LAK on r2SCAN geometries gives a Ga atom (bonded to 4 O; 3.50 Å from the defect) at an O vacancy holding one H (charge -1; as H on metal; the missing O was bonded to 1 Ga and 3 Zn; nearest metals Ga at 1.5 Å, Zn at 1.7 Å, Zn at 1.8 Å, Zn at 2.0 Å and Ga at 3.3 Å) in amorphous oxide of Ga and Zn in the atomic ratio 1:1 (remark: such values missed their lab check; a learned potential made the glass; metals trap two of the electrons, and in HSE06 such forms are almost never as stable as charge +1) a ⁷¹Ga quadrupolar coupling constant C_Q of 13.4 MHz.
DFT (LDA) gives polar orthorhombic (Pca21) HfO2 with In on 6.25% of the cation sites and compensating vacancies on 1.56% of the O sites ((001) film at +2% biaxial strain, one quasi-random Hf30In2O63 cell, single domain, axis 1 the long one and 3 along the polarization as counted from fluorite) (remark: not checked against measurements) a piezoelectric stress constant e33 of -1.78 C/m², a piezoelectric stress constant e31 of -2.05 C/m², a piezoelectric stress constant e32 of -1.38 C/m², a piezoelectric stress constant e15 of -0.32 C/m² and a piezoelectric stress constant e24 of 0.52 C/m².
r2SCAN with HSE06 band edges gives a C atom occupying an O lattice site in hafnon (HfSiO4) a most positive stable charge of 6 e and a lowest value of q among the stable charge states of -2 e.
r2SCAN+rVV10 on rescaled r2SCAN geometries predicts that N interstitial migration in AlIr [Pm-3m, cubic] (remark: not checked against measurements; the real crystal is probably full of vacancies, unlike this ideal one) has an Em (3D diffusion, without ZPE) of 0.56 eV and an Em for 3D diffusion (incl. r2SCAN ZPE) of 0.55 eV.
HSE06 on r2SCAN geometries gives S substituting for N at a mixed (a+c) threading dislocation in GaN [P63mc, hexagonal] (Burgers vector 1/3⟨11-23⟩, line along [0001], glide plane (1-100), lowest core structure found, one defect per 10.4 Å of line) (remark: not checked against measurements) a most stable charge state at the dislocation core with the Fermi level at mid-gap of 1 e, a lowest-formation-energy charge state in the bulk crystal, EF at midgap of 1 e and a charge transition level ε(+1/-1) at the dislocation core, relative to the bulk VBM of 2.07 eV.
DFT-PBEsol gives Be-Hf co-doped wurtzite AlN with 8.33% Be and 8.33% Hf on the cation sites (stress-free, one quasi-random Al40Be4Hf4N48 cell) (remark: not checked against measurements) an a-axis length of 3.140 Å and a lattice constant c of 4.949 Å.
optB88-vdW//rev-vdW-DF2 predicts that the reaction Ru(tmm)(CO)2* → Ru(tmm)(CO)* + CO* on Al-terminated RuAl(100) (tmm: trimethylenemethane) (remark: this method puts whole depositions too far uphill; a bond is so stretched that an adsorbate may be little more than its pieces) has a ΔE_rxn (species adsorbed separately) of 1.14 eV.
r2SCAN-D4//ωB97X-D3(BJ) predicts that dissociative ionization of gaseous SnF2Cl2 into SnF2Cl + Cl⁺ + 2 e⁻ by electron impact (remark: not checked against measurements) has a thermochemical reaction threshold ΔE(0 K) of 16.52 eV.
r2SCAN+rVV10 predicts that the etch reaction HfF4(s) + 2 pyridine(g) → HfF4(py)2(g) (py = pyridine) of bulk HfF4 [C2/c] has an energy change of the overall reaction per etched atom of 0.45 eV.
PBE0-D3(BJ) gives the gas-phase reaction GeH4 → GeH2 + H2 an imaginary frequency of the transition state (absolute value) of 1206 cm⁻¹, a shortest Ge-H distance in the transition state (breaking bond) of 1.559 Å, a longest Ge-H distance in the transition state (breaking bond) of 1.703 Å and a TS H-H distance (new bond) of 1.263 Å.
r2SCAN+rVV10 predicts that a polar o-phase (Pca21) ZrO2 (011) film with 8 layers of metal ions and vacuum on both sides (polar axis c, with 3 H2O taken up on each face per 38 Å² cell) (remark: not checked against measurements) has a ⟨M–O⟩ bond length of 3-coordinated O at the negative polar (P⁻) termination of 2.08 Å, a mean atoms-in-molecules (AIM) charge per O atom bonded to 3 cations at the negative (P−) polar face of -1.29 e, an average M–OH bond length for OH attached to 1 metal center at the P− surface of 2.06 Å, a ⟨q_Bader⟩ for OH coordinated by 1 cation on the negative polar face of -0.66 e, an avg. OH–cation bond length (CN 2, negative polar face) of 2.18 Å and an average Bader charge of OH coordinated to 2 cations on the negatively polarized surface of -0.71 e.
HISS gives a Li atom occupying a Hf lattice site in monoclinic HfO2 [P21/c, monoclinic] (net spin 1 μB at charge 0 and 0 μB at charge -1) (remark: such values missed their lab check) a FWHM at 0 K of the luminescence from electron capture by a centre of charge 0 of 0.61 eV.
HSE06 (relaxed in HSE06) + transition-state theory with r2SCAN prefactors predicts that V_O defect in amorphous Ga2O3 (remark: a learned potential made the glass; not checked against measurements) has a standard deviation over samples of Ea for defect diffusion, charge state +2, T from 100 to 400 °C of 0.26 eV.
ωB97M-V/SMD//B3LYP-D4 with no outer waters and a literature proton hydration energy gives the acid dissociation [CoCl2(H2O)4]⁺ ⇌ [CoCl2(OH)(H2O)3] + H⁺ in water (remark: this method missed its lab check; the method's mean absolute error on like measurements is 4.1 log units; a closed shell was kept, though an open one is lower) a pK_a at 25 °C of -0.3 and a ΔrG⦵(25 °C) of -1.7 kJ mol⁻¹.
r2SCAN with HSE06 band edges gives a P interstitial defect in tetragonal TiPbO3 (in the growth that favours it most, with chemical potentials relative to the elements of -2.64 eV for P) (remark: a lower state may be missing; an unsure finite-size correction; not checked against measurements) a formation energy at the VBM for charge state +5 of -3.14 eV and a formation energy at the VBM for charge state +4 of -1.86 eV.
ωB97M(2)//PBE0-D3(BJ) gives the gas-phase reaction Ba(triaz)2 → Ba(triaz) + triaz (triaz: 1,3-diisopropyltriazenido) (remark: not checked against measurements) a bond dissociation enthalpy, ΔH_298 of 388.7 kJ mol⁻¹.